Calculated properties

α-quartz SiO2(0001) (9.7 geminal silanols per nm²) with adsorbed BF3, undissociated, 0.70 molecules/nm²
functional: HSE06-D3//r2SCAN+rVV10
remark: the same calculation in r2SCAN+rVV10 missed its lab check
adsorption energy (negative if bound): -0.55 eV

Hf(OiPr)4 adsorbed on Si(100)-(2×1), with one H on each dimer atom, undissociated, 0.42 molecules/nm²
functional: ωB97M-V//r2SCAN+rVV10
remark: not checked against measurements; counts from the monomer, though the vapour can be largely dimers
adsorption energy (negative if bound): -0.92 eV